compound; system; functional; remark; quadrupole coupling C_Q of ⁷¹Ga [MHz]
amorphous InGaZnO4 of low density (5.24 g/cm³); Ga atom (bonded to 4 O at 1.85 to 1.88 Å), defect-free, quenched sample 8; LAK on r²SCAN geometries; "such values missed their lab check; a learned potential made the glass"; -7.1